Calculated properties

With DFT (r2SCAN), we obtain for the (11-20) surface of NdPt2H2 (P6/mmm) a γ_surf of 1.10 J/m2.

With r²SCAN+rVV10, we obtain for the (10-11) surface of SrZrTeO6 (P312) (remark: may be polar) a γ_surf of 1.12 J/m2.

With DFT-PBE, we obtain for a CsCl-type OsZr(111) slab a γ_surf of 2.66 J/m2.

With r²SCAN+rVV10, we obtain for the (001) surface of Na3LiSi2O6 (P21) a γ_surf of 0.58 J/m2.

Calculations on a SbSeY(110) slab (I4/mmm, #139) (another termination) with r²SCAN+rVV10 yield a γ_surf of 0.76 J/m2.

Calculations on a LaRu4Y(0001) slab (P-3m1, #164) (another termination) with DFT-PBE yield a γ_surf of 1.26 J/m2.

With DFT (r2SCAN), we obtain for an AlLiO4Ti(010) slab (Imma, #74) a γ_surf of 1.73 J/m2.

Calculations on an Ag4Sc(121) slab (I4/m, #87) with r²SCAN+rVV10 yield a γ_surf of 1.46 J/m2.